Computed values

- In2Ga2Se2STe (Cm): DFT (LDA) (remark: doubtful: it includes the strain energy of another functional's geometry) heat of formation -0.45 eV/atom
- tetragonal CoNiTe2O2 (No. 99), biaxial ε∥ = +2.4%, (001) plane: DFT-PBEsol minimum optical phonon frequency ω_min at the Γ point (imaginary modes negative) 42.75 cm-1